Computed values

At the G0W0@ωB97X-D3(BJ)//ωB97X-D3(BJ) level, gaseous Rh(CO)3 (name: tricarbonylrhodium) (remark: not checked against measurements) shows a BE of occupied level 1 (levels counted from the highest, degeneracies grouped) of 7.7 eV, a BE of occupied level 2 (levels counted from the highest, degeneracies grouped) of 8.2 eV, a BE of occupied level 3 (levels counted from the highest, degeneracies grouped) of 8.5 eV, a BE of occupied level 4 (levels counted from the highest, degeneracies grouped) of 9.1 eV, a BE of occupied level 5 (levels counted from the highest, degeneracies grouped) of 9.4 eV and a BE of occupied level 6 (levels counted from the highest, degeneracies grouped) of 9.6 eV.
According to RPBE at r²SCAN's lattice, the Sc-C pair (Sc_{Si}–C_{Si}) in 4H-silicon carbide (4H polytype, charge -1, C1 symmetry, local vibrational mode: the 2nd highest of 5, mostly of atoms other than the defect's C, in a phonon gap) (remark: its lab check passed, but had no case like this) has a harmonic wavenumber for a supercell of 96 lattice sites with single-k-point sampling of 703 cm⁻¹.
According to transition-state theory on HSE06-D3(BJ)//r²SCAN+rVV10 with a CCSD(T) cluster correction, the reaction O-Si(OEt)3* + N2H4 → O-Si(OEt)2(NHNH2)* + EtOH (co-reactant's ligand exchange; following O-H* + Si(OEt)4 → O-Si(OEt)3* + EtOH; the grafted Si is bonded to one O of the surface) on (101) surface of α-cristobalite SiO₂ with 4.9 Q³ silanols per nm² (A_cell = 1.63 nm²) (remark: r2SCAN+rVV10 missed its lab check on barriers; a higher saddle may lie on the way) has a log10 reaction rate (s⁻¹ per free site, from the gas, 1 Torr, 100 °C) of -8.3, a log10 reaction rate (s⁻¹ per free site, from the gas, 1 Torr, 200 °C) of -6.4, a log10 reaction rate (s⁻¹ per free site, from the gas, 1 Torr, 300 °C) of -5.2, a log10 reaction rate (s⁻¹ per free site, from the gas, 1 Torr, 400 °C) of -4.4, a log10 surface reaction rate constant (s⁻¹, from the adsorbed state, 100 °C) of -7.9 and a log10 surface reaction rate constant (s⁻¹, from the adsorbed state, 200 °C) of -3.9.
At the LAK on r²SCAN geometries level, an In atom (bonded to 6 O; 2.60 Å from the defect) at interstitial H (charge +1; as a hydroxyl; nearest metals Zn at 2.4 Å, Zn at 2.5 Å, Zn at 2.5 Å, In at 2.6 Å and In at 2.7 Å) in amorphous In-Ga-Zn-O (In:Ga:Zn = 5:1:3) (remark: such values missed their lab check, which had only other elements; a learned potential made the glass; the structure isn't a minimum in HSE06; includes a lasting rearrangement of the glass) shows a ¹¹⁵In C_Q of -174 MHz.
At the DFT-PBEsol level, the P21/c monoclinic phase of HfO₂ with Ba dopants on 3.12% of cation sites and Mo co-dopants on 3.12% (stress-free, Hf₃₀BaMoO₆₄ SQS supercell, one configuration) (remark: not checked against measurements) shows an energy difference from the polar Pca2_1 phase, E − E(Pca2_1) of -46.5 meV per formula unit.
According to rev-vdW-DF2, the reaction Mo(C6H6)2* → Mo(C6H6)* + C6H6* on Mo(321) (remark: this method missed its lab check; an adsorbate's ring lies on the surface, and has nearly left its metal; close to its periodic image, so may depend on the cell's size; the barrier may be too low, as DFT didn't follow the whole path; DFT didn't follow the whole path; an earlier saddle may be higher) has a forward barrier Ea,fwd, referenced to the adsorbed reactant of 0.12 eV.
According to ωB97X-D3(BJ), the gas-phase abstraction Ti(N(CH3)2)2Cl2 + Cl → Ti(CH3NCH2)(N(CH3)2)Cl2 + HCl has a length of the first reactant's carbon–hydrogen bond undergoing reaction of 1.11 angstrom, a C–H Mayer bond order in the first reactant (reacting bond) of 0.95, a Hirshfeld stockholder charge of the first reactant's titanium atom of 0.45 e and a Hirshfeld partial charge on C at the reaction center of the first reactant of -0.05 e.
According to DFT (r2SCAN), polar orthorhombic (Pca21) ZrO2 with Sr on 6.25% of the cation sites and Nb on 12.5% of the cation sites (stress-free, one quasi-random Zr26Nb4Sr2O64 cell) (remark: not checked against measurements) has an average high-frequency dielectric constant ε∞ of 5.11.
At the rev-vdW-DF2 level, a single Pt adatom on bare RuAl(110) (remark: the same calculation in r2SCAN+rVV10 missed its lab check on metal adatoms) shows an adsorption energy referenced to the isolated gas-phase atom (negative if bound) of -5.709 eV.
According to r²SCAN+rVV10//rev-vdW-DF2, the reaction Si3H8* → SiH3SiHSiH3* + H* on Si-terminated HfSi(210) (axes b < c < a) (remark: not checked against measurements; an adsorbate has partly split) has a ΔEr (each adsorbed species calculated separately) of -0.09 eV.
According to hybrid DFT (HSE06), the vacancy-Ca pair (V_{Ga}–Ca_{Ga}) in beta-gallium(III) oxide in C2/m, No. 12 (on two Ga sites with 4 and 6 O neighbours (mean bond lengths 1.84 and 2.00 Å, respectively), total moment 2 μB at q = +2 and 1 μB at q = +1, metastable geometry at q = +2 and +1) (remark: one charge is never the lowest (negative U); the same atoms are lower as another defect; may be a broken-symmetry spin state; the carrier's state changes on the way, so the curve is extrapolated; the carrier changes its orbital on the way; from an extrapolated curve; such barriers missed their lab check, and real ones can be far lower) has a classical barrier for electron capture at charge state +2 (configuration-coordinate diagram) of 1.51 eV and a non-radiative electron-capture barrier by Marcus theory, starting from charge state +2 of 1.52 eV.
According to rev-vdW-DF2, the reaction Ti(cyclo[CCHCHCHCHCH])(C6H6)* → Ti(C6H6)* + cyclo[CCHCHCHCHCH]* on Si/Ti-terminated C54-TiSi2(131) (axes a < b < c) has a Ti-C bond length in the transition state (breaking bond) of 3.13 angstrom, an absolute value of the transition-state imaginary frequency, frozen slab of 114 cm⁻¹, a net atomic Bader charges summed over the adsorbate in the transition state of -0.20 e and a ZPE correction to the forward barrier of -0.03 eV.
At the PBEsol on HSE06 geometries level, C on Si's site next to Ti on Si's site in β-Si3N4 in P63/m (charge +1, spin 1/2, about C1 symmetry, nucleus: Si with 4 N at 1.72 to 1.73 Å, 1.72 Å from the atom with the most spin, the higher in isotropic coupling's size of 2 such) (remark: the isotropic part lacks core polarization) shows a ²⁹Si Fermi contact term of 25.3 MHz and an axial component b of the ²⁹Si hyperfine tensor (A∥ = a + 2b) of 0.67 MHz.
At the LDA on r²SCAN+rVV10 geometries level, a shorted capacitor of polar (Pca21) HfO2 (111) between Co(0001) electrodes (6 cation planes thick, hcp Co strained to fit the film, abrupt single-domain model, polarization counted from cubic fluorite) (remark: the same calculation in HSE06 missed its lab check; an electrode reconstructed) shows an electron SBH at the interface on the tail side of the polarization vector of 1.65 eV, a Schottky barrier for electrons ΦBn (P toward the contact) of 1.73 eV, a hole Schottky barrier height with polarization pointing away from the interface of 2.64 eV and a p-type Schottky barrier with polarisation pointing towards the interface of 2.56 eV.
According to DD-r²SCAN, the N-Mg pair (N_{O}–Mg_{In}) in bixbyite indium(III) oxide (ground-state configuration in each charge state) (remark: the pair may not be bound; its two charges lie on unlike sites or axes; not checked against measurements) has a (1+/1−) level relative to the valence band maximum of 2.73 eV, a ∂(ε(+1/-1) − E_VBM)/∂P of -1 meV/GPa and a linear pressure coefficient of E_CBM − ε(+1/-1) of 36 meV/GPa.
According to PBEsol on HSE06 geometries, the H-Ta pair (Hᵢ–Ta_{Hf}) in HfO₂ (hafnia) in Pca2₁, No. 29 (charge -1, spin 1/2, about C1 symmetry, nucleus: O with 1 Ta at 2.13 Å and 3 Hf at 2.19 to 2.25 Å, 2.13 Å from the atom with the most spin) (remark: the electron may be partly the host's own) has an isotropic part of the ¹⁷O hyperfine tensor of 0.99 MHz, an anisotropic part b of the ¹⁷O hyperfine interaction (A∥ = a_iso + 2b) of -4.24 MHz, an electric quadrupole interaction constant eQV_zz/h of O-17 of 1.67 MHz and a Voronoi spin population of the atom of 0.038 electrons.